Computed values

Crystal, Symmetry, Theory, Result
CsTa3Te3, #176, r2SCAN, root mean square Fermi velocity 2.61 10⁵ m/s; unscreened plasma frequency along a 0.96 eV; plasma frequency along the b axis 0.96 eV; unscreened plasma frequency along c 3.64 eV; ratio of the largest to the intermediate plasma frequency (r2SCAN) 3.8
BiCdIn2O6, #146, r2SCAN, root mean square Fermi velocity 1.84 10⁵ m/s; unscreened plasma frequency along a 1.35 eV; plasma frequency along the b axis 1.35 eV; unscreened plasma frequency along c 1.40 eV
C2MgW, #166, r2SCAN, root mean square Fermi velocity 6.15 10⁵ m/s; unscreened plasma frequency along a 4.22 eV; plasma frequency along the b axis 4.22 eV; unscreened plasma frequency along c 3.93 eV
rock-salt TaC, Fm-3m, r2SCAN, root mean square Fermi velocity 10.10 10⁵ m/s; unscreened plasma frequency along a 8.48 eV; plasma frequency along the b axis 8.48 eV; unscreened plasma frequency along c 8.48 eV
AuCu3, #139, r2SCAN, root mean square Fermi velocity 10.80 10⁵ m/s; unscreened plasma frequency along a 7.86 eV; plasma frequency along the b axis 7.86 eV; unscreened plasma frequency along c 8.73 eV
Lu3ZrN4, Pm-3m, r2SCAN, root mean square Fermi velocity 9.39 10⁵ m/s; unscreened plasma frequency along a 4.83 eV; plasma frequency along the b axis 4.83 eV; unscreened plasma frequency along c 4.83 eV
InGe2Te4, R-3m, r2SCAN, root mean square Fermi velocity 6.49 10⁵ m/s; unscreened plasma frequency along a 3.70 eV; plasma frequency along the b axis 3.70 eV; unscreened plasma frequency along c 3.19 eV
C2Hf3Zr2, #11, r2SCAN, "root mean square Fermi velocity 3.11 10⁵ m/s; unscreened plasma frequency along a 2.62 eV; plasma frequency along the b axis 3.07 eV; unscreened plasma frequency along c 1.22 eV; ωp,mid/ωp,min 2.2"
Au2SnSb, Pmmn, r2SCAN, root mean square Fermi velocity 10.12 10⁵ m/s; unscreened plasma frequency along a 6.57 eV; plasma frequency along the b axis 6.58 eV; unscreened plasma frequency along c 6.92 eV
Sc3Ta2Ti, #99, r2SCAN, root mean square Fermi velocity 2.57 10⁵ m/s; unscreened plasma frequency along a 3.63 eV; plasma frequency along the b axis 3.63 eV; unscreened plasma frequency along c 1.06 eV
MgNdSb2, #57, r2SCAN, root mean square Fermi velocity 8.84 10⁵ m/s; unscreened plasma frequency along a 0.90 eV; plasma frequency along the b axis 1.72 eV; unscreened plasma frequency along c 5.31 eV; ratio of the largest to the intermediate plasma frequency (r2SCAN) 3.1
CsNb2O6, #227, r2SCAN, root mean square Fermi velocity 1.45 10⁵ m/s; unscreened plasma frequency along a 1.31 eV; plasma frequency along the b axis 1.31 eV; unscreened plasma frequency along c 1.31 eV
Ba2BiCdO6, #148, r2SCAN, root mean square Fermi velocity 3.06 10⁵ m/s; unscreened plasma frequency along a 2.42 eV; plasma frequency along the b axis 2.42 eV; unscreened plasma frequency along c 2.65 eV
CaGa8Sr2, #71, r2SCAN, root mean square Fermi velocity 6.43 10⁵ m/s; unscreened plasma frequency along a 4.60 eV; plasma frequency along the b axis 4.51 eV; unscreened plasma frequency along c 1.74 eV
PtZn4, #8, r2SCAN, root mean square Fermi velocity 6.26 10⁵ m/s; unscreened plasma frequency along a 4.08 eV; plasma frequency along the b axis 4.65 eV; unscreened plasma frequency along c 4.21 eV
CuGa2Zn3, #123, r2SCAN, root mean square Fermi velocity 14.03 10⁵ m/s
ordered NiGe0.25Si1.75, #215, r2SCAN, root mean square Fermi velocity 6.30 10⁵ m/s; unscreened plasma frequency along a 4.75 eV; plasma frequency along the b axis 4.75 eV; unscreened plasma frequency along c 4.75 eV
InPd2Sn, #225, r2SCAN, root mean square Fermi velocity 9.71 10⁵ m/s; unscreened plasma frequency along a 6.52 eV; plasma frequency along the b axis 6.52 eV; unscreened plasma frequency along c 6.52 eV
Hg4Sn3, R-3m, r2SCAN, root mean square Fermi velocity 12.28 10⁵ m/s; unscreened plasma frequency along a 8.38 eV; plasma frequency along the b axis 8.38 eV; unscreened plasma frequency along c 7.55 eV
RbSn2P2, R-3m, r2SCAN, "root mean square Fermi velocity 4.04 10⁵ m/s; unscreened plasma frequency along a 2.50 eV; plasma frequency along the b axis 2.50 eV; unscreened plasma frequency along c 1.15 eV; ωp,mid/ωp,min 2.2"
Ta3BC2, Cmcm, r2SCAN, root mean square Fermi velocity 6.51 10⁵ m/s; unscreened plasma frequency along a 5.56 eV; plasma frequency along the b axis 1.76 eV; unscreened plasma frequency along c 5.10 eV
Sc3SeTe, #186, r2SCAN, root mean square Fermi velocity 1.84 10⁵ m/s; unscreened plasma frequency along a 1.77 eV; plasma frequency along the b axis 1.77 eV; unscreened plasma frequency along c 1.08 eV
Hf2LiS4, #227, r2SCAN, root mean square Fermi velocity 3.46 10⁵ m/s; unscreened plasma frequency along a 2.81 eV; plasma frequency along the b axis 2.81 eV; unscreened plasma frequency along c 2.81 eV
ordered Zr0.25Ti0.75, #191, r2SCAN, root mean square Fermi velocity 2.07 10⁵ m/s; unscreened plasma frequency along a 1.75 eV; plasma frequency along the b axis 1.75 eV; unscreened plasma frequency along c 2.62 eV